## MgAg7Zn4(1 0 0) surface in Cmmm
RPBE results
remark: on (100), next to Ag and Mg
barrier to splitting adsorbed O2 in RPBE: 0.35 eV
transition-state energy for splitting O2 in RPBE: -0.903 eV
energy of O2's fragments side by side in RPBE: -3.01 eV

## HfZr2Mn8Al in P3m1
r²SCAN results
largest atomic moment: 3.23 μB
magnetisation: 0.00 T
size of the spin polarisation at Fermi level: 0.00 %
lead of parallel spins over the best other order: -205 meV per magnetic atom

## Ti2Ge(0001) surface in P-62m, slab: large
BEEF-vdW, on RPBE's structures results
adsorption energy of O by BEEF-vdW: -3.47 eV

## Hg8Cd15PdSe16S8 in P1
r2SCAN+rVV10 results
volume: 27.2 Å³ per atom

## KLiCdO2 in C2/m
evGW0 from r2SCAN results
least direct gap by evGW0: 3.71 eV

## double perovskite Ca2MgTeO6
r2SCAN+U, scaled to measurement results
energy of Mn²⁺'s emission from r2SCAN+U: 1.93 eV

## As2Te2S in C2/m
r2SCAN+rVV10 results
volume: 27.0 Å³ per atom

## Zr2TiO6 in P21/c, (10-1) surface
r²SCAN results
surface energy: 1.12 J/m²

## AgVOF4 in P21/c
r²SCAN results
volume: 13.0 Å³ per atom

## Zr4CuAl in I422
r²SCAN results
density: 6.32 g/cm³
energy above competing phases: 28 meV/atom
cohesive energy: 5.28 eV/atom
states at Fermi level: 0.68 per eV per atom

## CdZnSe2 in P-4m2, (100) surface
band alignment in G0W0 (on r2SCAN's bands) results
ionisation energy by G0W0: 6.76 eV
electron affinity by G0W0 at the most stable face: 4.64 eV

## Bi16FeGe16Te47 in P1
HSE06 results
theoretical band gap: 0.72 eV

## La3BiO6 in R-3
r2SCAN, with faces that a learned potential relaxed and DFT didn't results
formation energy of a 5 nm particle, from slabs that a learned potential relaxed and DFT didn't: -2.925 eV per atom

## tetragonal Sr2MgWO6(1 0 0) surface
band alignment in G0W0 (on r2SCAN's bands) results
remark: about 0.6 eV less on a face of like energy
ionisation energy by G0W0: 7.72 eV
electron affinity by G0W0 at the most stable face: 2.64 eV

## TaMoB(0 2 1) surface in Cmcm
r²SCAN results
work function: 4.11 eV

## chalcopyrite MgSnP2(1 1 0) surface
r2SCAN+rVV10 results
ionization potential: 5.68 eV

## Fe14CoGe in Cmmm
r²SCAN results
elongation of the equilibrium shape: 1.007
flatness of the equilibrium shape: 1.04
mean surface energy of the equilibrium shape: 2.41 J/m²
formation energy of a 5 nm particle: 0.168 eV per atom
sphericity of the equilibrium shape: 0.97

## Ba3CaCr4(PO4)8 in C2
HSE06 results
theoretical band gap: 1.90 eV

## La2UTe4 in I-42d
r2SCAN+rVV10 results
density: 7.73 g/cm³
energy above competing phases: 25 meV/atom
cohesive energy: 5.08 eV/atom
states at Fermi level: 0.64 per eV per atom

## Mg2NbN3 in C2/c
MS2 results
energy of formation: -1.09 eV per atom

## Mn2Te3O8 in C2/c
r2SCAN+rVV10 results
shear modulus: 26 GPa
Young's modulus: 67 GPa

## NbBO4(1 0 1) surface in I41/amd, sites: 1
the study of adsorption in the RPA (on RPBE's orbitals and r2SCAN's structures) results
adsorption energy of OH in the RPA: 1.99 eV

## Sc2SnO5 in C2/c
HSE06 results
theoretical band gap: 4.23 eV

## SrCu2GeSe4 in Ama2
an optimally tuned hybrid with spin-orbit coupling results
theoretical band gap: 2.09 eV